Calculated properties

When a substitutional cobalt impurity at the aluminum site (CoAl) in ordered AlSb0.125As0.875 [F-43m, No. 216] (site 16e of an ordered alloy, neighbours 3×As and 1×Sb, ⟨d⟩ = 2.49 Å) is calculated with HSE06, the distance from the Co atom to its nearest neighbour, As (charge 0) is 2.42 Å, the displacement of the Co atom from the lattice site (charge 0) is 0.08 Å, the distance from the Co atom to its nearest neighbour, As (charge -1) is 2.43 Å and the displacement of the Co atom from the lattice site (charge -1) is 0.05 Å.